Calculated properties

* osmium (0001) held at 90 °C under a pressure of 10000 Pa: RPBE energy of the most favorable exchange with the second layer 0.00 eV, ΔE‡(O + H) 1.67 eV, activation energy for OH + H 0.80 eV
* (111) surface of copper strained by +2% and held at 235 °C under a pressure of 10000 Pa: RPBE energy of the most favorable exchange with the second layer 0.00 eV, ΔE‡(O + H) 1.05 eV